Within HSE06 ΔSCF on r²SCAN geometries, Pd_Si in Si (charge 0, atom: Si with 3 Si at 2.30 to 2.39 Å and 1 Pd at 2.34 Å, 2.3 Å from the defect) (remark: such values missed their lab check; the ground state's spin is unsure; one k-point can split like atoms by about 0.3 eV; the frozen core may make Si's shifts 10 to 20% too large) is found to have a Si 2p core-level binding energy shift from the defect-free crystal of -0.66 eV.